{"compound": "CH3C(CH3)OH(ads) → CH3C(CH2)OH(ads) + H(ads) on the Rh(111) surface", "method": "harmonic transition-state theory on rev-vdW-DF2", "remark": "this method missed its lab check on barriers", "200 °C forward rate constant, log10(k/s⁻¹)": 8.6, "300 °C forward rate constant, log10(k/s⁻¹)": 9.3, "400 °C forward rate constant, log10(k/s⁻¹)": 9.9, "300 °C reverse rate constant per site at unit coverages, log10(k/s⁻¹)": 6.4}
{"compound": "hydroxylated rutile SnO2(110) with 4.7 terminal OH and 4.7 bridging OH per nm²", "system": "reaction O-InMe2* + H2O → O-InMe(OH)* + CH4 (co-reactant's ligand exchange; following O-H* + InMe3 → O-InMe2* + CH4; the grafted In is bonded to one O and one OH of the surface), in-plane supercell area 1.29 nm²", "method": "ωB97M-V//r2SCAN+rVV10", "remark": "not checked against measurements; sensitive to the slab's thickness", "E_ads before reaction (negative = bound) [eV]": -0.69, "E_rxn (separated products vs. separated reactants) [eV]": -0.92, "pre-desorption reaction energy, from separated reactants to adsorbed products [eV]": -1.09, "energy cost of desorbing the gaseous product from the surface [eV]": 0.16}
{"compound": "chlorinated m-HfO2(-111), terminal Cl 2.3 nm⁻², bridging Cl 6.9 nm⁻²", "system": "etch step *HfCl3 + HF(g) → *HfCl3-F + H (on 1 O) (HF splitting its H-F bond), 1.31 nm² slab cell", "method": "rev-vdW-DF2//r2SCAN+rVV10", "remark": "not checked against measurements; includes the strain of a crowded layer", "Ea from the adsorbed state [eV]": 1.07, "TS energy relative to separated reactants [eV]": 0.75, "Eb,rev [eV]": 0.34}
{"compound": "one Au atom on free-standing monolayer 1T-PtSe2 with one Pt vacancy", "method": "r2SCAN+rVV10", "remark": "not checked against measurements; a trap on the path costs more to leave; leaving the opening costs more", "Eb(bottom→top) through the sheet, referenced to the landing site [eV]": 1.62}
{"compound": "single gas-phase pair of neutral Co and In atoms", "system": "lowest electronic state found, unrestricted calculation", "method": "scalar-relativistic r2SCAN", "difference between the numbers of majority- and minority-spin electrons at 0.35 Å": 2, "difference between the numbers of majority- and minority-spin electrons at 0.4 Å": 2, "difference between the numbers of majority- and minority-spin electrons at 0.5 Å": 0.00, "difference between the numbers of majority- and minority-spin electrons at 0.6 Å": 0.00, "difference between the numbers of majority- and minority-spin electrons at 0.7 Å": 0.00, "difference between the numbers of majority- and minority-spin electrons at 0.8 Å": 2}
{"compound": "Si(001)(2×1)-H", "system": "band of the rock of BH2 bonded to Ge and Si (mixed with the bend of SiH bonded to three Si; one mode per cell) at the reacting site after the step BH3(g) + H* → BH2* + H2(g) (at a surface Ge atom next to Si), 2.4 nm² per periodic cell", "method": "r2SCAN+rVV10", "remark": "the product may have lower forms", "contribution of the assigned motion to the band [%]": 70}
{"compound": "amorphous InGaZnO4", "system": "Zn atom (bonded to 4 O; 2.85 Å from the defect) at an O vacancy (charge +2; the missing O was bonded to 1 Ga and 2 Zn; nearest metals Zn at 2.6 Å, Zn at 2.8 Å, Zn at 2.9 Å, Ga at 2.9 Å and Ga at 3.5 Å)", "method": "r2SCAN", "remark": "such values missed their lab check; a learned potential made the glass", "nuclear quadrupole coupling constant C_Q of ⁶⁷Zn [MHz]": -23.0, "asymmetry parameter η of the electric field gradient tensor": 0.32}
{"compound": "aqueous ligand substitution [AsO2(OH)2]⁻ + H2O2 → [AsO2(HO2)(OH)]⁻ + H2O", "system": "ligand, in any protonation state: peroxide", "method": "r2SCAN-D4/SMD//B3LYP-D4 with no outer waters", "remark": "not checked against measurements, and ωB97M-V/SMD's mean absolute error on binding constants is 8.1 log units", "common logarithm of the reaction equilibrium constant at 25 °C": -1.0}
{"compound": "head-to-tail 90° (101) domain wall in tetragonal PbTiO3 containing a substitutional Ta_Ti defect", "system": "defect of charge +1 located at (0.5, 0.5, 0.5) in the paraelectric parent cell, one per 89 Å² of wall area", "method": "HSE06 on r2SCAN+rVV10 geometries", "remark": "not checked against measurements; the periodic cell distorts the wall's potential step; uncorrected for its images' field, which can attract the wall", "defect-to-DW binding energy (positive means attraction) [eV]": 0.090, "defect energy offset between the two domains, magnitude [eV]": 0.002}
{"compound": "clean Ru(0001) surface", "system": "C atom (bonded to 2 H, O and C) of intact adsorbed SiMe3(OEt), adsorbed at a surface density of 0.99 × 10¹⁴ per cm²", "method": "r2SCAN ΔSCF on r2SCAN+rVV10 geometries", "remark": "its lab check passed, but had no case like this; at best metastable, as a reacted form is lower", "Fermi-referenced C 1s XPS binding energy calibrated to a single measured peak [eV]": 286.31}
{"compound": "the reaction Ti(N(CH3)2)2(NH2)Cl* → Ti(N(CH3)2)2(NH2)* + Cl* on N/Ti-terminated TiN(100)", "method": "RPBE//rev-vdW-DF2", "remark": "the top lies below the separated reactants or products", "activation barrier relative to the adsorbed reactant [eV]": 0.57}
{"compound": "the gas-phase reaction Zn(NEt2)2 + NH3 → Zn(NH2)(NEt2) + HNEt2", "method": "r2SCAN-D4//PBE0-D3(BJ)", "remark": "not checked against measurements", "reaction enthalpy ΔHr at T = 298 K [kJ/mol]": 6.0}
{"compound": "BF2(ads) → BF(ads) + F(ads) on the Mo(111) surface", "method": "harmonic transition-state theory on rev-vdW-DF2", "remark": "this method missed its lab check on barriers", "200 °C forward rate constant, log10(k/s⁻¹)": 8.8, "300 °C forward rate constant, log10(k/s⁻¹)": 9.5, "400 °C forward rate constant, log10(k/s⁻¹)": 10.1, "300 °C reverse rate constant per site at unit coverages, log10(k/s⁻¹)": 4.7}
{"compound": "quartz (SiO2)", "space_group": "P3221, #154", "system": "Ir_i center, charge +1, spin 1, about C2 symmetry, nucleus: O with 2 Si at 1.61 to 1.62 Å, 3.59 Å from the atom with the most spin, mean of 2 alike", "method": "DD-PBE0 on HSE06 geometries", "a_iso(¹⁷O) [MHz]": -0.60, "axial component of the ¹⁷O hyperfine tensor, (A∥ − A_iso)/2 [MHz]": -0.30, "¹⁷O quadrupolar coupling constant CQ [MHz]": -5.43, "Voronoi atomic spin population ρ [electrons]": 0.003}
{"compound": "In2O3(001) (bixbyite, Ia-3) with an amorphous Al2O3 overlayer", "system": "O atom (bonded to 2 Al at 1.77 to 1.79 Å and 2 In at 2.23 to 2.46 Å; 4.4 Å from the defect's centre; at the interface) at an O vacancy (charge +2; 1.2 Å into the amorphous Al2O3 from the interface) in a stack", "method": "PBEsol ΔSCF on HSE06 geometries", "remark": "atoms' shifts narrowly missed their lab check; one small model of the interface; not converged with the cell's size", "change in the same atom's O 1s binding energy on introducing the defect [eV]": 1.58, "O 1s core-level shift in the initial-state approximation, with respect to the same atom in the absence of the defect [eV]": 1.36}
{"compound": "CH2CHCH2* dissociation to CH2CHCH* and H* on the Co/Si-terminated CoSi(100) surface with 13.7 preadsorbed Si atoms per nm²", "system": "slab cell with a surface area of 1.17 nm²", "method": "rev-vdW-DF2", "remark": "this method missed its lab check on clean surfaces' barriers; the surface itself rearranges; the barrier may be far too high, as the path may not begin at the reactant's lowest pose", "reverse barrier height, Eb,rev, from products at infinite separation on the surface [eV]": 1.76}
{"compound": "wurtzite Zn0.67Mg0.33O with Ti on 2.08% of the cation sites and compensating vacancies on 2.08% of the cation sites", "system": "stress-free, one quasi-random Zn30Mg16TiO48 cell, single domain", "method": "r2SCAN", "remark": "not checked against measurements", "second-order elastic constant C11 [GPa]": 195, "second-order elastic constant C12 [GPa]": 114, "second-order elastic constant C13 [GPa]": 97, "second-order elastic constant C33 [GPa]": 168, "second-order elastic constant C44 [GPa]": 42}
{"compound": "AlCl3 on beta-Si3N4 (0001) having 6.0 NH2/nm² plus 6.0 NH/nm²", "system": "molecular adsorbate, areal density 0.67 nm⁻²", "method": "RPA+rSE@PBEsol//r2SCAN+rVV10", "remark": "not checked against measurements; counts from the monomer, though the vapour can be largely dimers", "adsorption energy (negative if bound) [eV]": -2.27}
{"compound": "polar orthorhombic (Pca21) HfO2 with Ba on 6.25% of the cation sites and compensating vacancies on 3.12% of the O sites", "system": "(001) film at 0% biaxial strain, one quasi-random Hf30Ba2O62 cell", "method": "r2SCAN+rVV10", "remark": "not checked against measurements", "average low-frequency dielectric constant at constant strain": 21.6, "out-of-plane static relative permittivity of the film, strain-clamped": 23.2, "mean electronic dielectric constant": 4.69, "static k value along the long a-axis at fixed strain": 19.9, "ε22^S (static)": 21.7, "static dielectric constant parallel to the polarization axis c at constant strain": 23.2}
{"compound": "periodic bulk crystal of In2O3", "space_group": "Ia-3", "system": "etch reaction 1/2 In2O3(s) + 3 iPrOH(g) → In(OiPr)3(g) + 1.5 H2O(g)", "method": "RPBE//r2SCAN+rVV10", "remark": "only r2SCAN+rVV10 has a lab check's verdict", "overall energy of reaction per atom etched [eV]": 1.64}
{"compound": "reaction Al(EtCp)(CH3)* → Al(EtCp)* + CH3* on Al/Ir-terminated IrAl(110)", "method": "optB88-vdW//rev-vdW-DF2", "remark": "the same calculation in rev-vdW-DF2 missed its lab check; close to its periodic image, so may depend on the cell's size; a lower path, on which other bonds change too, may exist; a much lower path may exist", "activation barrier relative to the adsorbed reactant [eV]": 1.87}
{"compound": "reaction BH(OH)2(g) + e⁻ → B(OH)2⁺(g) + H(g) + 2e⁻", "method": "CCSD(T)//ωB97X-D3(BJ)", "remark": "not checked against measurements", "Eth (thermochemical, 0 K) [eV]": 11.34}
{"compound": "amorphous 3:1:1 indium-gallium-zinc oxide", "system": "Zn atom (neighbours O at 2.00, 2.03 and 2.04 Å; H at 1.70 Å; nearest metal Zn at 3.08 Å; 1.7 Å from the defect) at an O vacancy holding two H (charge 0; as two H on metals; the missing O was bonded to 1 In and 3 Zn; nearest metals Zn at 1.9 Å, Zn at 2.1 Å, In at 2.1 Å, Zn at 2.8 Å and Zn at 3.3 Å)", "method": "HSE06 on r2SCAN geometries", "remark": "such values missed their lab check; a learned potential made the glass", "nuclear quadrupole coupling constant C_Q of ⁶⁷Zn [MHz]": -14.9, "asymmetry parameter η of the electric field gradient tensor": 0.52}
{"compound": "anatase TiO2 supercell of 16 formula units with 1 Ti replaced by Ca and 2 H added interstitially", "system": "most stable of the configurations tested, unstressed C2 structure, axes as in ideal anatase with a ≤ b, single-domain constant-strain values at 0 K", "method": "LDA", "remark": "the same calculation in r2SCAN+rVV10 missed its lab check", "orientationally averaged static dielectric constant": 37.2, "static relative permittivity along the a axis": 43.5, "static relative permittivity along the b axis": 43.5, "total (ionic + electronic) dielectric constant in the c direction": 24.7}
{"compound": "Cl-covered Ge(110)", "system": "reaction SiCl2(g) + Cl* → SiCl3* (insertion in a surface bond) at a surface Ge atom, in-plane supercell area 1.36 nm²", "method": "transition-state theory on rev-vdW-DF2//r2SCAN+rVV10", "remark": "not checked against measurements; includes the strain of a crowded layer", "log10 of the reaction rate per free site in s⁻¹ from the gas at 1 Torr and 300 °C": 0.4, "log10 of the reaction rate per free site in s⁻¹ from the gas at 1 Torr and 400 °C": 0.6, "log10 of the reaction rate per free site in s⁻¹ from the gas at 1 Torr and 500 °C": 0.7, "base-10 logarithm of the rate constant (s⁻¹) at 300 °C, with the adsorbed state as the initial state": 7.5, "base-10 logarithm of the rate constant (s⁻¹) at 400 °C, with the adsorbed state as the initial state": 8.1, "base-10 logarithm of the rate constant (s⁻¹) at 500 °C, with the adsorbed state as the initial state": 8.5}
{"compound": "reaction Ta(N(CH3)2)5(NH3)* → Ta(N(CH3)2)5* + NH3* on N-terminated ε-TaN(10-11)", "method": "rev-vdW-DF2", "remark": "this method missed its lab check", "activation barrier relative to the adsorbed reactant [eV]": 0.06}
{"compound": "dissociative electron ionisation of an isolated SeCl molecule (products: Se, Cl⁺, 2 e⁻)", "method": "ωB97M-V//ωB97X-D3(BJ)", "remark": "not checked against measurements", "Eth (thermochemical, 0 K) [eV]": 15.71}
{"compound": "gaseous AlBr3", "system": "name: aluminium tribromide", "method": "r2SCAN-D4//ωB97X-D3(BJ)", "remark": "not checked against measurements", "E(neutral) − E(anion) with both at the neutral equilibrium geometry [eV]": 0.32, "EA_ad [eV]": 1.65, "negative-ion vertical detachment energy [eV]": 2.76}
{"compound": "single Ta atom on freestanding pristine monolayer MoS2 in the 1H phase", "system": "at its landing site", "method": "r2SCAN+rVV10", "electrons lost by Ta according to Bader charge analysis [e]": 1.39, "Hirshfeld magnetic moment of Ta [μ_B]": 0.78, "M_tot [μ_B]": 1, "shortest Ta-S distance [angstrom]": 2.22, "shortest Ta-Mo distance [angstrom]": 3.13}
{"compound": "the Al vacancy on Al-terminated L10 TiAl(100)", "system": "ideal cut, lowest-energy termination", "method": "PBEsol", "remark": "not checked against measurements", "300 °C effective formation energy referred to the bulk crystal at stoichiometry [eV]": 0.99}
{"compound": "C at the (114)[1-10] Σ9 STGB of bcc W", "system": "interstitial, 4.69 solute atoms/nm²", "method": "PBEsol with spin–orbit coupling + Landauer transport", "remark": "the same calculation in r2SCAN missed its lab check on pure metals' clean boundaries; the functionals differ widely on the added resistance; may not be converged", "excess specific resistance relative to the clean boundary [fΩ m²]": 0.050, "specific resistance (resistance × area) [fΩ m²]": 1.64, "mean electron reflection probability [%]": 57.0, "G/A (Landauer) [×10¹⁵ S/m²]": 0.3468}
{"compound": "single Ir atom on freestanding pristine monolayer 1T-PtSe2", "system": "at its landing site", "method": "r2SCAN+rVV10", "electrons lost by Ir according to Bader charge analysis [e]": 0.18, "Hirshfeld magnetic moment of Ir [μ_B]": 0.50, "M_tot [μ_B]": 1, "shortest Ir-Se distance [angstrom]": 2.36, "shortest Ir-Pt distance [angstrom]": 2.62}